Simulation summary

DD-PBE0 on HSE06 geometries gives substitutional Hg on the Sn site in rutile tin dioxide [P4_2/mnm] (charge 0, spin 1, approx. D2h) a total spin population on the Hg atoms of 0.44 electrons, a total spin population on the O atoms of 1.57 electrons and a total spin population on the Sn atoms of -0.01 electrons.